Computed values

Within HSEsol, GeSc2Te4 (I-4m2) is found to have a calculated VBM–CBM gap of 0.77 eV. Within GAM, the intermetallic V$_{3}$Cu$_{2}$(001) surface (No. 139) (6.9 Å thick layer) is found to have a workfunction of 4.39 eV. Sb substituting for Sn (site 2 of 2) in NbPd12Sn3 (P4/mmm) (1 in 6) was studied in HSE06 (remark: doubtful: it includes the strain energy of another functional's geometry), where its substitutional energy equals 0.61 eV. Within HSE06, the SrBe$_{2}$PAs(100) surface (No. 107) (7.4 Å thick layer) (remark: doubtful: it includes the strain energy of another functional's geometry) is found to have a surface energy σ of 0.66 J/m². the barium lanthanum antimonide BaLaSb (No. 139) was studied in PET-OMat-S (machine-learned potential), where its atomic volume equals 38.9 Å^3/atom. Within HSE06, a Ba atom occupying a La lattice site (14-fold site) in intermetallic La$_{5}$AgPb$_{3}$ (No. 193) (1/20 substitution) is found to have a substitutional energy of 0.42 eV. A N atom occupying a C lattice site in YAlCO (No. 186) (1/8 substitution) was studied in HSE06, where its calculated maximum gap around the Fermi energy equals 1.830 eV and its calculated highest occupied to lowest unoccupied eigenvalue gap equals 0.000 eV. The (101) surface of FeSi2 (P4/mmm) (4.8 Å film) was studied in HSE06, where its calculated VBM–CBM gap equals 0.00 eV. When bulk FeSi2 (β, Cmce) is measured, the band gap is 0.86 eV (77 K, indirect, optical measurements). A (010)-oriented surface of palladium antimonide Pd$_{3}$Sb$_{2}$ (No. 72) (5.4 Å thick layer) was studied in PBEsol, where its calculated VBM–CBM gap equals 0.00 eV. A (010)-oriented surface of CaZrO$_{3}$ (calcium zirconate) (No. 63) (20.7 Å thick layer) was studied in SevenNet-l3i5 (machine-learned potential), where its surface energy σ equals 1.35 J/m². The (001) surface of Sc6Ru5Ag (Immm) (20.2 Å film) was studied in r2SCAN, where its mean nearest-neighbour distance equals 2.740 Å, its separation of the film's two opposite outermost atomic planes equals 18.30 Å and its shortest interatomic distance equals 2.689 Å. Within BEEF-vdW, the palladium iridium telluride PdIrTe$_{3}$ (No. 36) is found to have a calculated VBM–CBM gap of 0.00 eV.